V₂IrB₂ (space group No. 58) by r2SCAN => reflectance trough wavelength 400 nm, dip reflectivity R_dip 50 %
Er₂Mo₂C₃ (space group No. 12) by r2SCAN => average Er Bader charge 1.65 e, average Mo Bader charge 0.90 e, average C Bader charge -1.71 e
Ba(O2)2 (space group P21/c) by HSE06 => magnitude of the largest O magnetic moment within atomic spheres 0.34 μ_B
Cs2ScW3O12 (space group R-3m) by HSE06 => theoretical bandgap E_g for a single spin orientation 4.12 eV
Y₃Ag₂Al₃ (space group No. 63) by r2SCAN => real part of the dielectric function at 633 nm -4.8, imaginary part of the dielectric constant at a wavelength of 633 nm 13
MgCO3 (space group P321) by r2SCAN => m_n* parallel to the (001) plane 1.1 m0, electron effective mass along c 1.3 m0
Cs₂Cr₂O₇ (space group No. 15) by r²SCAN shifted to the HSE06 gap => refractive index in the long-wavelength limit 1.85, high-frequency dielectric constant 3.44, refractive index at 589 nm 1.91, long-wavelength birefringence 0.077, refractive-index anisotropy at 589 nm 0.086, Abbe number 20 [expt.: refractive index 1.95 (at 589 nm, monoclinic crystal)]
ZnMnCr2O6 (space group R3) by r²SCAN+U shifted to the HSE06 gap => refractive index in the long-wavelength limit 2.42, high-frequency dielectric constant 5.84, refractive index at 589 nm 2.60, long-wavelength birefringence 0.006, refractive-index anisotropy at 589 nm 0.002, Abbe number 7.4
LiCaAlN2 (space group P21/c) by r2SCAN => 11 component of the elastic stiffness tensor in Voigt notation 250 GPa, 12 component of the elastic stiffness tensor in Voigt notation 66.9 GPa, 13 component of the elastic stiffness tensor in Voigt notation 54.1 GPa, 22 component of the elastic stiffness tensor in Voigt notation 224 GPa, 23 component of the elastic stiffness tensor in Voigt notation 52.7 GPa, 33 component of the elastic stiffness tensor in Voigt notation 244 GPa
Zr₃TiZn₈ (space group No. 160) by r2SCAN => d ln μ/d ln V of the magnetic moment μ 0.53, bulk modulus of elasticity 114 GPa
Na2Ti2As2O (space group I4/mmm) by r2SCAN => splitting between the top valence band and the next same-spin band 0.00 eV
Y₂ScPdO (space group No. 123) by r2SCAN => volume 19.2 Å^3/atom
FeIrP (space group F-43m) by r2SCAN => mean Bader basin volume V_Bader of Fe 10.1 Å3, mean Bader basin volume V_Bader of Ir 17.9 Å3, mean Bader basin volume V_Bader of P 12.0 Å3
Mn₂Si (space group No. 189) by r2SCAN => real part of the dielectric function at 633 nm -0.19, imaginary part of the dielectric constant at a wavelength of 633 nm 21
RaPtAsO6 (space group P312) by r2SCAN => magnetization M 0.11 μB/atom
La₅Cu₂In (space group No. 140) by r2SCAN => volume 29.6 Å^3/atom